Simulation summary

1. indium tin oxide (In₃SnO₆) (space group No. 148), neutral indium vacancy defect, under indium-rich conditions: r2SCAN energy of formation -1.6 eV
2. lanthanum titanium oxide (La₂TiO₅) (space group No. 62), niobium replacing titanium: r2SCAN with HSE06 band edges ZPL energy for hole capture by the 0 charge state 4.26 eV, relaxation energy for hole capture in charge state 0 0.89 eV, average phonon energy for hole capture in charge state 0 77 meV, lower bound on the HR factor for hole capture at charge 0 11.6, classical nonradiative hole-trapping barrier (defect charge 0 before capture) 3.19 eV, peak photon energy emitted if hole capture by the 0 charge state is radiative 3.37 eV
3. Ba₂SrTeO₆ (space group No. 148), antimony replacing tellurium: r2SCAN with HSE06 band edges zero-phonon line for electron capture in charge state 0 4.05 eV, reorganisation energy λ for electron capture by a centre of charge 0 1.38 eV, average phonon energy ⟨ħω⟩ for electron trapping at a defect of charge 0 50 meV, lower bound to the Huang-Rhys S factor for electron capture at a centre in charge state 0 27.9, classical ΔEb for nonradiative electron capture at charge 0 1.28 eV, emission peak energy for radiative electron capture in charge state 0 2.66 eV
4. lanthanum yttrium scandium selenide (LaY₂ScSe₆) (space group No. 146), (011̄2)-oriented surface, top layer Se, then Se and Y, from the bulk band edges: HSE06 electron affinity χ 3.2 eV
5. SrSi₇N₁₀ (space group No. 7), nitrogen vacancy defect, on the 2a site, fractional coordinates 0.63, 0.13, 0.3: HSE06 (remark: further charges may be stable) (3+/+) CTL above the VBM 1.30 eV, (3+/+) CTL below the CBM 4.02 eV, (+/0) CTL above the VBM 2.96 eV, donor ionization energy (+/0) 2.36 eV, acceptor ionization energy (0/-) 3.15 eV, (0/-) CTL below the CBM 2.17 eV
6. Cu2Hg0.25Co0.75GeS4 (space group I-42m), random alloy: r2SCAN volume 19 Å3/atom
7. molybdenite (MoS₂) (space group No. 194), sulfur vacancy defect complexed with tantalum replacing molybdenum: HSE06 (remark: at or just beyond a band edge in HSE06) acceptor ionization energy (0/-) -0.01 eV, (0/-) CTL below the CBM 1.44 eV
8. CaGaGe (space group P63/mmc), (10-14) surface, ending in Ga over Ge, Ge, Ga and 4 Ca: r2SCAN vacuum work function 3.9 eV
9. monoclinic HfO₂, magnesium replacing hafnium complexed with magnesium replacing hafnium: PBE0 binding energy (isolated defects minus complex) for Mg_Hf[2-] + Mg_Hf[0] -> (Mg_Hf–Mg_Hf)[2-] 0.67 eV
10. Pr(HF)(BF₄)₂F (space group No. 11), (101̄)-oriented surface, top layer F (out of 4 F), then F (out of F₂B), H, FB (out of F₂B), 3 F (out of 4 F) and FB, from the bulk band edges: HSE06 (remark: 4f levels left out) electron affinity χ 2.2 eV
11. niobium chromium nitride (Nb₃Cr₃N) (space group No. 227), Ir in dilute solid solution: r2SCAN (remark: it replaces Cr; with a chemical potential of 0.0 eV for the replaced atom) E_sol relative to the pure solute element -1.52 eV
12. YCuOSe (space group No. 129), fluorine replacing selenium: r2SCAN with HSE06 band edges (remark: further charges may be stable) (+/-) CTL above the VBM 1.09 eV, (+/-) CTL below the CBM 1.33 eV